SCAN gives Cu4Al2InBS8 (space group C2) (+1% biaxial strain in the (001) plane) a mean electron mass of 0.24 electron masses.

MS2 gives Ca$_2$NbBiO$_6$ (space group R3) a mean electron mass of 1.53 electron masses.